DFT results

scalar-relativistic r²SCAN gives a two-atom system of uncharged Zr and Mo in free space (spin treatment: unrestricted, state: lowest found) a ⟨S**2⟩ at r = 0.7 Å of 0.00, a ⟨S**2⟩ at r = 0.8 Å of 0.00, a ⟨S**2⟩ at r = 0.9 Å of 0.00, a ⟨S**2⟩ at r = 1 Å of 0.00, a ⟨S**2⟩ at r = 1.1 Å of 0.00 and a ⟨S**2⟩ at r = 1.2 Å of 0.00. scalar-relativistic r²SCAN predicts that a two-atom system of uncharged Sn and Cs in free space (spin treatment: unrestricted, state: lowest found) has a ⟨S**2⟩ at r = 0.8 Å of 3.76, a ⟨S**2⟩ at r = 0.9 Å of 3.76, a ⟨S**2⟩ at r = 1 Å of 0.76, a ⟨S**2⟩ at r = 1.1 Å of 0.76, a ⟨S**2⟩ at r = 1.2 Å of 0.76 and a ⟨S**2⟩ at r = 1.3 Å of 0.76. scalar-relativistic r²SCAN gives a two-atom system of uncharged O and S in free space (spin treatment: unrestricted, state: lowest found) a ⟨S**2⟩ at r = 0.8 Å of 2.01, a ⟨S**2⟩ at r = 0.9 Å of 2.00, a ⟨S**2⟩ at r = 1 Å of 2.01, a ⟨S**2⟩ at r = 1.1 Å of 2.01, a ⟨S**2⟩ at r = 1.2 Å of 2.01 and a ⟨S**2⟩ at r = 1.3 Å of 2.01. scalar-relativistic r²SCAN gives a two-atom system of uncharged Ne and Cs in free space (spin treatment: unrestricted, state: lowest found) a ⟨S**2⟩ at r = 3.25 Å of 0.75. scalar-relativistic r²SCAN predicts that an isolated pair of neutral Si and Ag atoms (lowest electronic state found, spin-unrestricted) has a ⟨S**2⟩ at r = 1.8 Å of 0.76, a ⟨S**2⟩ at r = 2 Å of 0.76 and a ⟨S**2⟩ at r = 2.2 Å of 0.76. scalar-relativistic r²SCAN predicts that a two-atom system of uncharged He and Bi in free space (spin treatment: unrestricted, state: lowest found) has a ⟨S**2⟩ at r = 0.8 Å of 0.75, a ⟨S**2⟩ at r = 0.9 Å of 0.75, a ⟨S**2⟩ at r = 1 Å of 0.75, a ⟨S**2⟩ at r = 1.1 Å of 0.75, a ⟨S**2⟩ at r = 1.2 Å of 0.75 and a ⟨S**2⟩ at r = 1.3 Å of 0.75. scalar-relativistic r²SCAN predicts that a two-atom system of uncharged S and V in free space (spin treatment: unrestricted, state: lowest found) has a ⟨S**2⟩ at r = 1.1 Å of 8.76, a ⟨S**2⟩ at r = 1.2 Å of 3.76, a ⟨S**2⟩ at r = 1.3 Å of 3.77, a ⟨S**2⟩ at r = 1.4 Å of 3.77, a ⟨S**2⟩ at r = 1.5 Å of 3.78 and a ⟨S**2⟩ at r = 1.6 Å of 3.79. scalar-relativistic r²SCAN predicts that an isolated pair of neutral P and Ar atoms (lowest electronic state found, spin-unrestricted) has a ⟨S**2⟩ at r = 2.8 Å of 3.75, a ⟨S**2⟩ at r = 3 Å of 3.75, a ⟨S**2⟩ at r = 3.25 Å of 3.75 and a ⟨S**2⟩ at r = 3.5 Å of 3.75. scalar-relativistic r²SCAN gives a two-atom system of uncharged As and Tl in free space (spin treatment: unrestricted, state: lowest found) a ⟨S**2⟩ at r = 0.35 Å of 2.01, a ⟨S**2⟩ at r = 0.4 Å of 1.00, a ⟨S**2⟩ at r = 0.45 Å of 2.02, a ⟨S**2⟩ at r = 0.5 Å of 2.01, a ⟨S**2⟩ at r = 0.6 Å of 2.01 and a ⟨S**2⟩ at r = 0.7 Å of 2.00. scalar-relativistic r²SCAN predicts that a two-atom system of uncharged Na and Cd in free space (spin treatment: unrestricted, state: lowest found) has a ⟨S**2⟩ at r = 1.8 Å of 0.76, a ⟨S**2⟩ at r = 2 Å of 0.76, a ⟨S**2⟩ at r = 2.2 Å of 0.76, a ⟨S**2⟩ at r = 2.4 Å of 0.76, a ⟨S**2⟩ at r = 2.6 Å of 0.76 and a ⟨S**2⟩ at r = 2.8 Å of 0.76. scalar-relativistic r²SCAN gives an isolated pair of neutral Cs and Tl atoms (lowest electronic state found, spin-unrestricted) a ⟨S**2⟩ at r = 0.9 Å of 2.02, a ⟨S**2⟩ at r = 1 Å of 2.02, a ⟨S**2⟩ at r = 1.1 Å of 2.02, a ⟨S**2⟩ at r = 1.2 Å of 2.02, a ⟨S**2⟩ at r = 1.3 Å of 2.02 and a ⟨S**2⟩ at r = 1.4 Å of 2.01. scalar-relativistic r²SCAN predicts that a two-atom system of uncharged Mo and Hg in free space (spin treatment: unrestricted, state: lowest found) has a ⟨S**2⟩ at r = 0.9 Å of 6.01, a ⟨S**2⟩ at r = 1 Å of 2.02, a ⟨S**2⟩ at r = 1.1 Å of 2.01, a ⟨S**2⟩ at r = 1.2 Å of 2.01, a ⟨S**2⟩ at r = 1.3 Å of 6.01 and a ⟨S**2⟩ at r = 1.4 Å of 6.01.